{"formula": "amorphous Si40C44H60 (SiC:H, [H] = 42 at.%)", "case": "reaction Si-CH3 + H2S → Si-SH + CH4 of one molecule with one Si-CH3 bond, at one 1.89 Å Si–C bond chosen for a low-energy product, with the attacked Si bonded to 4 C and the leaving C bonded to 3 H and 1 Si at 104°, 109° and 122° to the bond", "xc": "rev-vdW-DF2 on r²SCAN+rVV10 geometries", "remark": "barely checked against measurements; the glass is a bond-switching model; probably about 0.2 eV too low, to judge by coupled cluster on molecules; the highest of 2 saddles", "E_TS (vs. free gas + empty glass) [eV]": 1.91, "E_a (from the molecule's lowest state next to the bond) [eV]": 1.89}
{"formula": "hydrogenated amorphous silicon, with 10% H (modelled as H12Si108)", "case": "reaction Si-H + HBr → Si-Br + H2 of one molecule with one Si-H bond, at one 1.49 Å bond picked for a low transition state, with the attacked Si bonded to H at 1.49, Si at 2.37, Si at 2.42 and Si at 2.48 Å, and the leaving H to 1 Si", "xc": "r²SCAN on r²SCAN+rVV10 geometries", "remark": "barely checked against measurements; a learned potential made the glass; other bonds change too; some cells of the glass have a lower form; probably about 0.2 eV too low, to judge by coupled cluster on molecules; the highest of 3 saddles; a higher saddle may lie on the way; the gap nearly closes, so one determinant may be unreliable", "E_TS (vs. free gas + empty glass) [eV]": 0.68}
{"formula": "As2Se3 (amorphous)", "case": "reaction As-Se + H2 → As-H + H-Se of one molecule with one As-Se bond, lowest located in a site search for this bond type", "xc": "r²SCAN on r²SCAN+rVV10 geometries", "remark": "barely checked against measurements; a learned potential made the glass; probably about 0.2 eV too low, to judge by coupled cluster on molecules", "E_TS (vs. free gas + empty glass) [eV]": 1.20}
{"formula": "GeSe2 (amorphous)", "case": "reaction Ge-Se + HF → Ge-F + H-Se of one molecule with one Ge-Se bond, scission of a representative 2.37 Å bond, with 4 Se around the attacked germanium and 2 Ge subtending 98° at the leaving selenium", "xc": "r²SCAN+rVV10", "remark": "barely checked against measurements; a learned potential made the glass; probably about 0.2 eV too low, to judge by coupled cluster on molecules; the highest of 2 saddles", "E_TS (vs. free gas + empty glass) [eV]": 0.96, "E_a (from the molecule's lowest state next to the bond) [eV]": 1.40}
{"formula": "amorphous Zn2SiO4", "case": "reaction Si-O + NH3 → Si-NH2 + H-O of one molecule with one Si-O bond, at one 1.64 Å bond picked as typical, with the attacked Si bonded to 4 O, and the leaving O to 1 Si and 2 Zn at angles of 121° and 125° to the bond", "xc": "r²SCAN on r²SCAN+rVV10 geometries", "remark": "barely checked against measurements; a learned potential made the glass; other bonds change too; probably about 0.2 eV too low, to judge by coupled cluster on molecules; the search is unsure in glasses with a metal; the highest of 2 saddles; a higher saddle may lie on the way", "E_TS (vs. free gas + empty glass) [eV]": 2.48}
{"formula": "GeS2 (amorphous)", "case": "reaction Ge-S + NH3 → Ge-NH2 + H-S of one molecule with one Ge-S bond, lowest located in a site search for this bond type", "xc": "r²SCAN+rVV10", "remark": "barely checked against measurements; a learned potential made the glass; probably about 0.2 eV too low, to judge by coupled cluster on molecules; the attacked bond doesn't fully break", "E_TS (vs. free gas + empty glass) [eV]": -0.29}
{"formula": "La2Si2O7 (amorphous)", "case": "reaction Si-O + HF → Si-F + H-O of one molecule with one Si-O bond, for cleavage of one typical 1.61 Å bond between the Si under attack (bound to 4 O) and the departing O (bound to 1 Si and 3 La, at 94°, 96° and 145° to that bond)", "xc": "PBE0-D3(BJ) on r²SCAN+rVV10 geometries", "remark": "barely checked against measurements; a learned potential made the glass; other bonds change too; probably about 0.2 eV too low, to judge by coupled cluster on molecules; the search is unsure in glasses with a metal; the attacked bond doesn't fully break", "E_TS (vs. free gas + empty glass) [eV]": 0.78}
{"formula": "GeSe (amorphous)", "case": "reaction Ge-Se + H2O → Ge-OH + H-Se of one molecule with one Ge-Se bond, for one 2.52 Å Ge–Se bond chosen for its low-energy transition state, attacked Ge coordinated by 3 Se, leaving Se by 2 Ge, Ge–Se–Ge angle 89°", "xc": "r²SCAN+rVV10", "remark": "barely checked against measurements; a learned potential made the glass; probably about 0.2 eV too low, to judge by coupled cluster on molecules; the attacked bond doesn't fully break; a higher saddle may lie on the way", "E_TS (vs. free gas + empty glass) [eV]": 0.47, "E_a (from the molecule's lowest state next to the bond) [eV]": 0.86}
{"formula": "Ge(100) 2×1 with both atoms of every dimer bearing one Br", "case": "etch step (*Ge)2GeBr2 + Br(g) → (*Ge)GeBr3 + *Ge• (Br• breaking the Ge-Ge back bond; once the site has reacted with 1 Br2), lateral cell area of 1.28 nm²", "xc": "RPBE//r²SCAN+rVV10", "remark": "r2SCAN+rVV10 missed its lab check on barriers; includes the strain of a crowded layer; its electronic state is in doubt; one ligand starts as a bridge to another atom; other bonds change too; semilocal DFT tends to lower or remove radicals' barriers; without the halogen atom's spin-orbit coupling", "transition-state energy relative to the separated reactants [eV]": 0.43}